Simulation summary

When neutral interstitial sulfur in TaNb$_{3}$S$_{4}$Se$_{4}$ in P3m1 (supercell of 36 atoms) is calculated with rev-vdW-DF2, the electronic DOS in a window of about ±0.4 eV centered on the Fermi energy is 0.592 states/eV per atom.
When the C54 TiSi$_{2}$ (100) surface (film thickness 3.6 Å) is calculated with PET-OMAD-S (machine-learned potential), the surface energy σ is 2.16 J m-2.
We ran HSE06@PBE on As substituting for N (site 1 of 6) in InGa5N6 in P3m1 (1 in 18) and found that its calculated maximum bandgap in the neighbourhood of the Fermi energy is 1.548 eV and its calculated HOMO-LUMO energy gap ΔE$_{HL}$ is 1.548 eV.
When Sn2BiSb3Te8 in Pm is calculated with MACE-MPA-0 (machine-learned potential), the Debye temperature from elastic constants is 122.3 K.
When a neutral sulfur vacancy defect in a sheet of ordered GaSe$_{0.5}$S$_{0.5}$ (supercell of 32 atoms) is calculated with PBE+D3, the electron affinity is 4.61 eV.
We ran r2SCAN+rVV10 on a free-standing 2D crystal of FeNbSe$_{4}$ in Cm (3-layer) (remark: doubtful: it includes the strain energy of another functional's geometry) and found that its energy of cleavage is 0.35 J m-2.
We ran rev-vdW-DF2 on a sheet of GeSb2Te4 in R3m (1 layer) (remark: doubtful) and found that its VBM depth below vacuum is 5.32 eV.
When a neutral Sb vacancy in a sheet of SnBiSbTe4 (28-atom cell, from the pure elements) is calculated with PBEsol (remark: doubtful: it includes the strain energy of another functional's geometry), the formation enthalpy is 2.26 eV.
When Bi$_{2}$O$_{2}$ClBr in P2$_{1}$/m is calculated with SevenNet-0+D3(BJ) (machine-learned potential), the volume is 19.7 Å3/atom.
We ran PBEsol on a free-standing 2D crystal of Y$_{3}$BiO$_{4}$Cl$_{4}$ and found that its ΔE$_{f}$ is -2.70 eV/atom.
When a neutral niobium-on-tantalum antisite defect in Li$_{2}$TaNbO$_{6}$ in R3 (supercell of 40 atoms) is calculated with PBE, the mean outward displacement of first-shell atoms from the defect site is 0.000 Å and the greatest distance moved by any host atom is 0.028 Å.
We ran PBEsol on a neutral hydrogen interstitial in MoIr$_{3}$ in Pm-3m (supercell of 32 atoms) and found that its greatest distance moved by any host atom is 0.076 Å.
When In substituting for Sn in a sheet of HfSnSe4 (25% In) is calculated with PBEsol, the electronic DOS in a window of about ±0.4 eV centered on the Fermi energy is 0.318 states/eV per atom.
When the (0001) surface of hcp Li in P63/mmc (20.0 Å film) is calculated with r²SCAN, the electronic DOS in a window of about ±0.2 eV centered on the Fermi energy is 0.460 states/eV per atom.
When InTe in Pnnm is calculated with MACE-MPA-0 (machine-learned potential), the ΔE$_{f}$ is -0.29 eV/atom. Experiment gives InTe (I4/mcm) a formation enthalpy of -17.2 kcal/mol (298 K).
When the MgGeN$_{2}$ (11-20) surface in R-3m (film thickness 5.9 Å) is calculated with PBE, the VBM depth below vacuum is 4.49 eV.